r²SCAN predicts that the recoil ejection of HfF from the surface of fluorinated monoclinic HfO2(001), with 7.6 bridging F per nm², then modified (added HF: 0.9 per nm²) (outward normal recoil of the whole HfF group, 4 Hf-O and 2 Hf-F bonds to the surface, Hf 1.74 Å below the highest atom, 1.06 nm² cell at 0 K) has an average Bader charge on the bonded O neighbours prior to recoil of -1.33 e.